DFT results

Calculations on a selenium dopant on a nitrogen site in wurtzite AlN (P63mc) (charge state +1) with GGA-PBEsol yield a separation between the selenium atom and each of its 3 nearest aluminum atoms of 2.26 Å, a Se–Al stretching force constant for the 3 nearest Al neighbors of 11.2 eV/Å², a separation between selenium and its 4th closest neighboring aluminum atom of 2.34 Å and a Se–Al stretching force constant for the 4th nearest Al atom of 7.3 eV/Å².